Within LDA (VWN), MoWTa2 [No. 225] is found to have a DOS within ~0.2 eV of EF of 0.667 states/eV per atom and a mean Fermi speed of 7.177 10⁵ m/s. Within WC, beta-ZrSi [Cmcm] is found to have a DOS within ~0.2 eV of EF of 0.288 states/eV per atom and a mean Fermi speed of 4.850 10⁵ m/s. AlHf4 [No. 87] was studied in HISS, where its DOS within ~0.2 eV of EF equals 0.842 states/eV per atom, its G_VRH equals 56.37 GPa, its Young's modulus (Voigt–Reuss–Hill average) equals 144.2 GPa, its elastic stiffness coefficient c11 equals 157.7 GPa, its elastic stiffness coefficient c12 equals 83.50 GPa and its elastic stiffness coefficient c13 equals 85.18 GPa. ZnPt2Fe [No. 123] was studied in WC, where its DOS within ~0.2 eV of EF equals 0.455 states/eV per atom, its mean Fermi speed equals 5.863 10⁵ m/s, its spin polarization around the Fermi energy equals -40.68 % and its maximum local spin moment equals 3.049 μB. Within SCAN, Y2ZnAl [Fm-3m] is found to have a DOS within ~0.2 eV of EF of 0.561 states/eV per atom and a mean Fermi speed of 4.253 10⁵ m/s. Within LDA, HfMnCuRh [F-43m] (on the lattice of HfMnIrRh) is found to have a DOS within ~0.2 eV of EF of 0.839 states/eV per atom, a mean Fermi speed of 3.656 10⁵ m/s, a spin polarization around the Fermi energy of -14.58 % and a maximum local spin moment of 3.405 μB. CuRhTe4 [No. 10] (+0.8% axial strain in the [100] direction) was studied in HSE06, where its DOS within ~0.2 eV of EF equals 0.218 states/eV per atom. IrTaCa [No. 129] was studied in r2SCAN, where its DOS within ~0.2 eV of EF equals 0.626 states/eV per atom, its Drude plasma energy ħω_p averaged over directions equals 3.947 eV, its in-plane Drude plasma frequency equals 4.631 eV, its intraband plasma energy for polarisation parallel to the c axis equals 1.958 eV, its directionally averaged resistivity–mean free path product equals 15.88 10⁻¹⁶ Ω m² and its basal-plane ρλ equals 11.50 10⁻¹⁶ Ω m². BiCd6Ba2Sb [No. 38] (cell parameters taken from Ba2In6BiSb) was studied in PBEsol, where its DOS within ~0.2 eV of EF equals 0.275 states/eV per atom. Within LDA, Sc2ZnGa [Fm-3m] is found to have a DOS within ~0.2 eV of EF of 0.674 states/eV per atom and a mean Fermi speed of 2.924 10⁵ m/s. W2HfSi2C5 [P3m1] was studied in rSCAN, where its DOS within ~0.2 eV of EF equals 0.507 states/eV per atom. CaMgGa3 [I-4m2] was studied in LDA, where its DOS within ~0.2 eV of EF equals 0.247 states/eV per atom. GaMg3 [No. 221] was studied in r2SCAN+rVV10, where its DOS within ~0.2 eV of EF equals 0.362 states/eV per atom, its mean Fermi speed equals 10.43 10⁵ m/s, its Drude plasma energy ħω_p averaged over directions equals 7.860 eV and its directionally averaged resistivity–mean free path product equals 9.195 10⁻¹⁶ Ω m². Within LDA, Co2W [No. 227] (cell parameters taken from TaCo2) is found to have a DOS within ~0.2 eV of EF of 1.699 states/eV per atom, a spin polarization around the Fermi energy of -5.87 % and a maximum local spin moment of 0.123 μB. NiPtIr2 [No. 119] was studied in PBEsol, where its DOS within ~0.2 eV of EF equals 1.151 states/eV per atom and its mean Fermi speed equals 3.449 10⁵ m/s. Within AM05, Ni2TiSi [No. 194] is found to have a DOS within ~0.2 eV of EF of 0.653 states/eV per atom. Ta5W [P4/mmm] was studied in HSE06, where its DOS within ~0.2 eV of EF equals 0.900 states/eV per atom. Zn2Mg2S3Te [No. 65] was studied in MS-PBEl, where its DOS within ~0.2 eV of EF equals 0.100 states/eV per atom. Zn4CoMn [No. 123] (-3% axial strain in the [100] direction) was studied in HSE06, where its DOS within ~0.2 eV of EF equals 0.268 states/eV per atom, its spin polarization around the Fermi energy equals -18.06 %, its maximum local spin moment equals 4.199 μB, its strain-induced change in total energy equals 57.24 meV atom⁻¹ and its σ_uniaxial (tensile > 0) equals -0.884 GPa. TiTa2Nb3 [P4/mmm] (+3% uniaxial strain along [110], other dimensions held) was studied in r2SCAN, where its DOS within ~0.2 eV of EF equals 1.665 states/eV per atom, its strain-induced change in total energy equals 9.714 meV atom⁻¹ and its σ_uniaxial (tensile > 0) equals 5.821 GPa. Within r2SCAN+rVV10, Si3Ge [No. 225] (cell parameters taken from Ga3Ge) (remark: doubtful: the k-mesh, or the interpolation on it, may be too coarse) is found to have a DOS within ~0.2 eV of EF of 0.440 states/eV per atom and a mean Fermi speed of 14.45 10⁵ m/s. SnCu5 [No. 5] was studied in mBEEF, where its DOS within ~0.2 eV of EF equals 0.279 states/eV per atom. CoCa3C4 [No. 12] (+1% biaxial strain in (100), no Poisson relaxation) was studied in r2SCAN, where its DOS within ~0.2 eV of EF equals 0.304 states/eV per atom, its strain-induced change in total energy equals 1.404 meV atom⁻¹ and its mean in-plane stress σ∥ (positive = tensile) equals 1.402 GPa. Within LDA, 3R-NbS2 is found to have a DOS within ~0.2 eV of EF of 0.879 states/eV per atom and a mean Fermi speed of 2.561 10⁵ m/s. Within PBEsol, InZnCaBa [No. 216] is found to have a DOS within ~0.2 eV of EF of 0.755 states/eV per atom, a mean Fermi speed of 4.316 10⁵ m/s, a G_VRH of 16.51 GPa, a Young's modulus (Voigt–Reuss–Hill average) of 42.01 GPa, an elastic stiffness coefficient c11 of 44.03 GPa and an elastic stiffness coefficient c12 of 24.11 GPa. TiSe3 [No. 11] (+2.4% shear deformation between [010] and [100]) was studied in GFN1-xTB (tight binding) (remark: doubtful), where its DOS within ~0.2 eV of EF equals 0.214 states/eV per atom, its strain-induced change in total energy equals 0.604 meV atom⁻¹ and its shear component of the stress tensor equals 0.418 GPa. Cu2Ag4Sc2B [No. 139] was studied in PBEsol, where its DOS within ~0.2 eV of EF equals 0.734 states/eV per atom. Within N12, ZnPd3CuHf [No. 160] (cell parameters taken from HfMn3CuZn) is found to have a DOS within ~0.2 eV of EF of 0.465 states/eV per atom. Pd2AuZn3 [P4/mmm] (+0.5% biaxial strain in the (001) plane) was studied in LDA (VWN), where its DOS within ~0.2 eV of EF equals 0.315 states/eV per atom. PdTiS2 [No. 166] was studied in PBEsol, where its DOS within ~0.2 eV of EF equals 0.614 states/eV per atom, its mean Fermi speed equals 3.433 10⁵ m/s, its G_VRH equals 33.34 GPa, its Young's modulus (Voigt–Reuss–Hill average) equals 89.58 GPa, its elastic stiffness coefficient c11 equals 112.9 GPa and its elastic stiffness coefficient c12 equals 38.88 GPa. Zr4SiC2P [No. 187] was studied in MS-PBEl, where its DOS within ~0.2 eV of EF equals 0.332 states/eV per atom. Au4Al3 [I4/mmm] (+3.6% shear strain between [110] and [001]) was studied in HISS, where its DOS within ~0.2 eV of EF equals 0.093 states/eV per atom, its strain-induced change in total energy equals 4.007 meV atom⁻¹ and its shear component of the stress tensor equals 2.240 GPa.